DFT results

CaTe (P63/mmc) (at 1.5 GPa, started as wurtzite) was studied in PBEsol, where its enthalpy per atom referenced to the NiAs-type polymorph equals 180.5 meV atom⁻¹.